formula; symmetry; system; method; remark; result
MgSiSb2O8; #38; -; r2SCAN; doubtful; hole mass (harmonic mean over directions) 2.091 m_e
BaSrZr2S6; P-6m2; -; SevenNet-0 (machine-learned potential); -; volume 25.5 Å³ per atom
SrTi2ZrO6; #123; -; HSE06; -; calculated band gap 0.00 eV
CdMg3S3Te; P3m1; -1% biaxial strain in the (0001) plane; r2SCAN; -; mean electron effective mass 0.25 electron masses